Calculated properties

crystal  space group  system  method  calculated VBM–CBM gap [eV]
GeSi2  P-3m1  -1.2% (0001) biaxial strain  DFT (r2SCAN)  0.5